DFT results

With HSE06, we obtain for Li2SnGeS4 (Cm) (-1.5% biaxial strain in the (100) plane, other dimensions held) a computed band gap E_g of 2.72 eV.
Calculations on Ni3Pt4Co (I4/mmm, No. 139) (at p = 3 GPa) with optPBE-vdW yield a net magnetization of 0.65 Bohr magnetons per atom.